{"formula": "InSbO3", "sg": "R-3", "xc": "MS0", "hole eff. mass (directional harmonic avg.) [m_e]": 1.994}